Crystal & Functional & Remark & Energy of the substitutional C above the most stable state of C there [eV] & Energy of the interstitial C above the most stable state of C there [eV] \\
\hline
diffusion of carbon along the Σ5 (310)[001] symmetrical tilt grain boundary in body-centered cubic molybdenum & r²SCAN & this method missed its lab check & 2.40 & 0.00 \\
C diffusion along the Σ9 (114)[1-10] symmetric tilt grain boundary in bcc W & r²SCAN & this method missed its lab check & 2.58 & 0.00 \\